DFT (PBE) run on monoclinic Li2TeO3 in Cc, no. 9, ε_biax = -1% in the (100) plane finished: calculated smallest direct gap = 3.166 eV
DFT (PBE) run on tetragonal strontium cadmium oxide SrCdO2 in P4/mmm, no. 123, at the lattice parameters of SrCaO2 finished: calculated band gap = 0.0 eV
rev-vdW-DF2 run on ordered W0.5Mo0.5STe, freestanding sheet, biaxially strained in plane by +2.4% finished: electron affinity = 4.2 eV
DFT (PBEsol) run on natisite-type Li2TiSiO5, +1.5% biaxial strain in (001), no Poisson relaxation (remark: without LO-TO splitting) finished: top optical phonon = 955 cm⁻¹
DFT (PBEsol) run on CuPt-ordered In2AsSb in R3m finished: energy of formation = -0.1 eV per atom
DFT (PBE) run on orthorhombic lanthanum cobalt phosphide LaCo5P3 in Cmcm, no. 63 finished: lattice constant a = 3.628 Å, lattice constant b = 11.46 Å, lattice constant c = 11.42 Å
r2SCAN meta-GGA run on trigonal tungsten molybdenum nitride WMo2N3 in P-3m1, no. 164, ε_[0001] = +1%, uniaxial finished: density of states within about 0.4 eV of the Fermi level = 0.463 states/eV per atom, energy relative to the unstrained cell = 1.941 meV/atom, uniaxial stress, positive in tension = 6.114 GPa
DFT (PBEsol) run on Bi2InSb3S9, freestanding sheet (remark: doubtful) finished: ionization potential = 5.8 eV
DFT (PBE) run on VMn in Pm-3m, +1.8% shear strain between [001] and [110] finished: mean Fermi velocity = 4.937 10⁵ m/s, energy relative to the unstrained cell = 1.231 meV/atom, shear stress = 1.777 GPa
DFT-LDA run on GeSiN2 in R3m, +2% biaxial strain in the (0001) plane finished: volume = 13 Å³ per atom
PBE+D3(BJ) run on trigonal Sn3SSe5 in P3m1, no. 156, ε_biax = -1% in the (0001) plane finished: energy relative to the unstrained cell = 1.915 meV/atom, mean in-plane stress, positive in tension = -1.225 GPa
DFT (PBE) run on monoclinic ordered Cd0.5Zn0.5WO4 in P2, no. 3, +1.6% biaxial strain in (100), no Poisson relaxation finished: calculated band gap = 2.9 eV
DFT (PBEsol) run on monoclinic Ta2CN in Cm, no. 8 finished: energy of formation = -0.8 eV per atom
DFT (PBE) run on cubic dysprosium iron rhodium germanide Dy4Fe6RhGe6 in Im-3m, no. 229 (remark: 4f levels left out) finished: calculated gap between filled and empty bands at the mesh's k-points, which can be wider than the band gap (0 if under 0.1 eV) = 0.00 eV
DFT (PBE) run on monoclinic hafnium ruthenium titanium oxide HfRuTi2O8 in P2, no. 3, at the lattice parameters of HfZrTi2O8 finished: largest spin moment on one atom = 1.096 μB
MACE-MPA-0 (machine-learned potential) run on cubic copper oxide CuO2 in Fd-3m, no. 227 finished: energy of formation = -0.2 eV per atom
DFT (PBE) run on monoclinic CsAuBr2Cl in Cm, no. 8, P = 1.5 GPa finished: calculated smallest direct gap = 0.369 eV
DFT (PBE) run on orthorhombic palladium ruthenium silicide PdRu3Si4 in Amm2, no. 38 (remark: doubtful: it includes the strain energy of another functional's geometry) finished: energy of formation = -0.4 eV per atom
DFT (PBE) run on rhombohedral cadmium tin sulfide CdSn3S4 in R-3m, no. 166, ε_[0001] = +3%, uniaxial finished: energy relative to the unstrained cell = 3.718 meV/atom, uniaxial stress, positive in tension = 1.738 GPa
PET-OMat-S (machine-learned potential) run on Au3Pd4Sn2 in P-3m1 (remark: without LO-TO splitting) finished: top optical phonon = 171 cm⁻¹
MS2 run on trigonal Pt-Cu compound PtCu in P3m1, no. 156 finished: energy of formation = -0.1 eV per atom
DFT-LDA run on rhombohedral ordered Mg0.2Zn0.8S in R3m, no. 160, ε_biax = +2% in the (0001) plane finished: mean electron mass = 0.17 electron masses
DFT (PBEsol) run on trigonal gallium vanadium carbide GaVC2 in P3m1, no. 156, uniaxially strained by +4.5% along [0001], zero transverse strain (remark: doubtful) finished: density of states within about 0.2 eV of the Fermi level = 0.268 states/eV per atom, energy relative to the unstrained cell = 7.235 meV/atom
rigid-ion Morse (force field) run on rhombohedral barium aluminum zirconium oxide BaAl2ZrO6 in R32, no. 155, P = 6 GPa finished: volume = 11 Å³ per atom